K5LiSe3 [P-62m], at 3 GPa / PBE / calculated band-gap energy 1.49 eV
ordered IrGe0.25Si0.75 [Pm] / PBE / ρ 12.95 g cm⁻³ / mean nearest-neighbour distance 2.435 Å / lattice parameter along the a axis 5.574 Å / unit-cell edge length b 3.388 Å / cell parameter along the c axis 6.284 Å / conventional-cell β 90.04 deg